Calculated properties

r2SCAN gives Ta2Au2Ge (space group P1) a net magnetic moment of 0.0 μB/atom.
r2SCAN+rVV10 predicts that MoMn3AlAs4 (space group P2_1/m, monoclinic) (remark: the magnetic order is undecided) has a net magnetic moment of 0.4 μB/atom.
r2SCAN predicts that Ba5C2F2 (space group Cm) has a net magnetic moment of 0.1 μB/atom.
r2SCAN predicts that Mn2W2O9 (space group Pmmn, orthorhombic) has a net magnetic moment of 0.0 μB/atom.